First-principles data

According to DD-RSH-CAM, Mg2Ti3O8 (space group P31c) has a calculated band gap Eg of 5.9 eV. According to r²SCAN, Fe2CoAl2B2 (space group Cmmm) has a calculated band gap Eg of 0.0 eV.